When the (110) surface plane of Cl$_{2}$FRb (P4/mmm, No. 123) (11.2 Å thin film) is calculated with EV93, the ionization potential (IP) is 5.92 eV.
We ran HSEsol on the (11$\bar{2}$0) surface plane of cesium strontium bromide (R3c, No. 161) (16.7 Å thin film) and found that its ionization potential (IP) is 7.42 eV.
We ran r2SCAN+rVV10 on the (010) surface plane of Bi$_{2}$ClInS$_{4}$ (C2/m, No. 12) (9.7 Å thin film) and found that its ionization potential (IP) is 6.00 eV.
When the (010) surface plane of double perovskite Ca$_{2}$O$_{6}$SbSc (11.3 Å thin film) is calculated with r2SCAN+D3(BJ)-ATM, the ionization potential (IP) is 6.42 eV.